Simulation summary

GeSnO4 (space group #14), (001) surface, film 7.7 angstroms in thickness | revPBE (remark: doubtful: it includes the strain energy of another functional's geometry) | γ_surf 1.18 J m⁻²
Al2NiCo (space group #123), (110) surface, film 4.0 angstroms in thickness | PET-OMat-S (machine-learned potential) | γ_surf 1.85 J m⁻²
TeO3 (space group #62), (100) surface, film 13.2 angstroms in thickness | SevenNet-l3i5 (machine-learned potential) | γ_surf 0.94 J m⁻²
SnLi2F6 (space group #162), (10-10) surface, film 17.5 angstroms in thickness | r2SCAN+D3(BJ) | γ_surf 0.49 J m⁻²
Ni3Pt (space group #12), (001) surface, film 8.5 angstroms in thickness | DFT (r2SCAN) (remark: doubtful: it includes the strain energy of another functional's geometry) | γ_surf 1.91 J m⁻²
tetragonal SiS2 (space group I-42d), (110) surface, 6.0 Å film | PBE+D3(BJ) (remark: doubtful: it includes the strain energy of another functional's geometry) | γ_surf 0.75 J m⁻²
TiSi2-type TiGe2, (010) surface, film 10.7 angstroms in thickness | DFT-PBEsol | γ_surf 1.57 J m⁻²
Ta2O5 (space group #59), (100) surface, film 9.7 angstroms in thickness | DFT (r2SCAN) (remark: doubtful: it includes the strain energy of another functional's geometry) | γ_surf 0.93 J m⁻²
rhombohedral Sb (space group #166), (0001) surface, film 14.7 angstroms in thickness | DFT-PBE (remark: doubtful: it includes the strain energy of another functional's geometry) | γ_surf 0.17 J m⁻²
TiW2 (space group Fmmm), (100) surface, 6.3 Å film | PET-OMAD-S (machine-learned potential) | γ_surf 3.35 J m⁻²
Ga2InScO6 (space group #164), (10-10) surface, film 11.5 angstroms in thickness | DFT-PBE (remark: doubtful: it includes the strain energy of another functional's geometry) | γ_surf 0.83 J m⁻²
CuPd2Li (space group #225), (110) surface, film 10.6 angstroms in thickness | DFT (LDA) (remark: doubtful: it includes the strain energy of another functional's geometry) | γ_surf 1.57 J m⁻²
AuCoSe4 (space group #14), (010) surface, film 12.0 angstroms in thickness | RPBE (remark: doubtful: it includes the strain energy of another functional's geometry) | γ_surf 0.15 J m⁻²
SrCsBr3 (space group #62), (100) surface, film 8.4 angstroms in thickness | DFT-PBEsol | γ_surf 0.21 J m⁻²
CuPt3 (space group #47), (110) surface, film 6.8 angstroms in thickness | MEAM (force field) | γ_surf 1.65 J m⁻²
MoTiSi2 (space group #31), (100) surface, film 7.9 angstroms in thickness | PET-MAD-S 1.6 (machine-learned potential) | γ_surf 1.91 J m⁻²